Computed values

InP (F-43m), As substituting for In at the P core of a 90° Shockley partial, Burgers vector 1/6⟨112⟩, line along ⟨110⟩, glide plane (111), core structure: glide set, with the double-period reconstruction, one defect per 16.7 Å of line
functional: dielectric-dependent r2SCAN hybrid on r2SCAN geometries
remark: the same calculation in r2SCAN missed its lab check in Si
binding energy to the dislocation (positive if they attract, Fermi level at mid-gap, charge 0 at the core and +1 in the bulk): 1.05 eV

C interstitial near the interface of SiO2 on the (0001) and (000-1) faces of 4H-SiC, model 3, 0.6 Å into the amorphous SiO2 from interface 2, the C face, (000-1), of 4H-SiC against SiO2, bonded to 1 C + 1 O at charge +2, bonded to 1 C + 1 H + 2 Si at charge -2
functional: TASK
remark: one site in one model; one charge is only metastable; includes a wider rearrangement of the stack; the defect moves or rebonds away from this site; the same calculation in HSE06 missed its lab check
transition level above valence band of 4H-SiC (-1/-2): 3.47 eV

Ta4N5 (I4/m), interstitial Sn atom
functional: r2SCAN meta-GGA
Bader charge of Sn: 2.16 e
magnetic moment of Sn: 0 μB
relaxation volume: 15.7 Å³
shortest Sn-N distance: 2.03 Å

N diffusion along the coincidence interface of Ru(0001) with N-terminated TiN(111), 16:13 supercell match, relative rotation 13.9°, with the strain (0.3% and 0.3%) applied to TiN
functional: GGA-PBEsol
remark: the same calculation in r2SCAN missed its lab check; an idealized interface; some host atoms leave their sites in the lowest form
energy of the interstitial N above the most stable state of N there: 0.00 eV

Co_3 cluster on α-cristobalite SiO2(101) (4.9 NH2/nm²), lowest-energy structure found, unreacted with the surface
functional: rev-vdW-DF2
remark: the same calculation in r2SCAN+rVV10 missed its lab check; may include a change of the surface itself; rests on an intact structure that is metastable against reacting with the surface; the surface is metastable, as it has a lower form; the flat form isn't level
energy to detach one atom as an isolated adatom: 1.22 eV

O-site vacancy in a low-density amorphous InGaZnO4 model (4.75 g/cm³), site-averaged
functional: r2SCAN + transition-state theory
remark: a learned potential made the glass; not checked against measurements
log10 of the lowest-barrier hop's rate per second (charge +2, the vacancy moves, at 100 °C): 3.1
log10 of the lowest-barrier hop's rate per second (charge +2, the vacancy moves, at 250 °C): 5.9
log10 of the lowest-barrier hop's rate per second (charge +2, the vacancy moves, at 400 °C): 7.4

2H-MoTe2 (P63/mmc), Ir-for-Mo substitution, at the chemical-potential limit giving the lowest formation energy, Δμ(Ir) = -0.79 eV, Δμ(Mo) = -0.69 eV (elemental references)
functional: r2SCAN+rVV10 with HSE06 band edges
remark: the defect may not keep this charge in a larger cell; not checked against measurements
formation energy with Fermi level at valence band top (charge -3): 5.76 eV

glassy Ga2O3, O atom (of a hydroxyl; neighbours Ga at 1.88 Å (which has 4 O), Ga at 1.94 Å (5 O); H at 0.976 Å; 0.98 Å from the defect) at interstitial H (charge +1; as a hydroxyl; nearest metals Ga at 2.5 Å, Ga at 2.5 Å, Ga at 2.8 Å, Ga at 2.9 Å and Ga at 3.2 Å)
functional: HSE06 on r2SCAN geometries
remark: such values missed their lab check; a learned potential made the glass; includes a lasting rearrangement of the glass; the sign means little, as η is near 1
quadrupole coupling C_Q of ¹⁷O: -6.41 MHz
field-gradient asymmetry η: 0.91